First-principles data

PW6B95-D3(BJ)//ωB97X-D3(BJ) run on the gas-phase abstraction WH2Cp2 + CH3 → WHCp2 + CH4 (remark: the same calculation in ωB97M-V missed its lab check on activation energies; strong spin-orbit coupling is left out) finished: activation enthalpy at 298 K relative to the separated reactants on the doublet surface = 3.2 kJ/mol
r²SCAN-D4//ωB97X-D3(BJ) run on gas-phase conversion of TaBr5 to Ta(SiH3)Br4 via silylation by SiH4 with release of HBr (remark: not checked against measurements) finished: Δ‡H at 298 K (singlet PES, referenced to separated reactants) = 131.7 kJ/mol
rev-vdW-DF2//PBE0-D3(BJ) run on gas-phase reaction Al(C2H5)2(CH3O) → AlH(C2H5)2 + HCHO (remark: the same calculation in ωB97M-V missed its lab check on main-group barriers; the saddle lies below the separated products) finished: single-step activation enthalpy at 298 K = 170.0 kJ/mol
ωB97M-V//PBE0-D3(BJ) run on gas-phase reaction Ru(EtCp)(dmpd) + H2O → Ru(dmpd)(OH) + EtCpH, dmpd: 2,4-dimethylpentadienyl (remark: not checked against measurements; the saddle lies below the separated products; the barrier from the reactants' complex may be much higher) finished: one-step barrier height in enthalpy at 298 K with respect to the free reactants = 182.0 kJ/mol, ΔG^‡ at 298 K, 1 bar for one step, referenced to isolated reactants = 228 kJ/mol, ΔG^‡ at 500 K, 1 bar for one step, referenced to isolated reactants = 260 kJ/mol, ΔG^‡ at 700 K, 1 bar for one step, referenced to isolated reactants = 291 kJ/mol
PBE0-D3(BJ) run on the gas-phase reaction WO2Br2 + SiH4 → WO2HBr + SiH3Br (remark: not checked against measurements) finished: one-step barrier height in enthalpy at 298 K with respect to the free reactants = 96.6 kJ/mol, single-step activation entropy from isolated reactants at T = 298 K, p = 1 bar = -137 J/(mol K)
ωB97M-V//ωB97X-D3(BJ) run on gas-phase protolysis Ni(CH2CHCH2)Cp + HCl → NiCpCl + CH3CHCH2 (remark: this method missed its lab check on activation energies) finished: activation enthalpy ΔH‡ at 298 K for the triplet pathway from isolated reactants = 73.8 kJ/mol
ωB97M(2)//PBE0-D3(BJ) run on the gas-phase reaction Si(OiPr)4 + H2O → Si(OH)(OiPr)3 + iPrOH (remark: not checked against measurements; the barrier from the reactants' complex may be much higher) finished: one-step barrier height in enthalpy at 298 K with respect to the free reactants = 93.1 kJ/mol
r²SCAN-D4//PBE0-D3(BJ) run on gas-phase reaction HfCp(OiPr)3 → HfCp(OH)(OiPr)2 + propene (remark: not checked against measurements) finished: single-step enthalpy barrier at 298 K = 241.1 kJ/mol
CCSD(T)//ωB97X-D3(BJ) run on gas-phase proton-transfer reaction BCl3 + HI → BCl2I + HCl (remark: the same calculation in ωB97M-V missed its lab check on activation energies; its basis overbinds saddles with such heavy atoms, so the barrier is probably too low) finished: Δ‡H at 298 K (singlet PES, referenced to separated reactants) = 104.7 kJ/mol
PBE0-D3(BJ)//ωB97X-D3(BJ) (ωB97X-V for some structures) run on the gas-phase silylation WOCl4 + SiH4 → WO(SiH3)Cl3 + HCl (remark: not checked against measurements) finished: Δ‡H at 298 K (singlet PES, referenced to separated reactants) = 114.8 kJ/mol
ωB97M(2)//PBE0-D3(BJ) run on gas-phase reaction V(NEt2)4 + H2O → V(NEt2)3(OH) + HNEt2 (remark: not checked against measurements; the barrier from the reactants' complex may be much higher) finished: one-step barrier height in enthalpy at 298 K with respect to the free reactants = 21.6 kJ/mol
PW6B95-D3(BJ)//ωB97X-D3(BJ) run on BBr3 + Si2H6 → BHBr2 + SiH3SiH2Br (gas-phase ligand exchange) (remark: not checked against measurements) finished: Δ‡H at 298 K (singlet PES, referenced to separated reactants) = 66.5 kJ/mol